We ran r2SCAN+rVV10 on the band of the antisymmetric Mo-Cl stretch of Cl bonded to Mo (one mode per cell) at the reacting site after the step O-MoCl4* + AlEt3 → O-MoEtCl3* + AlEt2Cl (earlier: MoCl5 binds at O-H and loses Cl as HCl) on (101) surface of α-cristobalite SiO2 with 4.9 Q³ silanols/nm² (computational cell 1.6 nm² in area) (remark: the product may have lower forms) and found that its average interatomic distance in the bonds that stretch is 2.296 Å and its axial component of the bond's Cartesian interatomic force constant is 10.7 eV/Å².